Simulation summary

formula & case & theory & remark & reaction energy of the ligand's uptake [eV] \\
\hline
HfF$_4$(100) surface & reaction Hf(PMe3)* + PMe3(g) → Hf(PMe3)2* at a top Hf atom (originally bonded to 6 F), 1.52 nm² supercell & r²SCAN+rVV10 & not checked against measurements; a state may be metastable & -0.48 \\
HfF$_4$(100) with one added HfF$_4$ unit & reaction Hf* + F* + SiH4(g) → HfH* + SiH3F(g) at the added Hf atom (originally bonded to 6 F), 1.52 nm² supercell & r²SCAN+rVV10 & not checked against measurements & 0.85 \\